Calculated properties

When LaCoBe2 (Cmmm) is calculated with r²SCAN+rVV10, the E_form is 0.19 eV per atom.
We ran r²SCAN+rVV10 on La2InBi4 (P-4m2) and found that its total magnetic moment per atom is 0.00 μ_B/atom.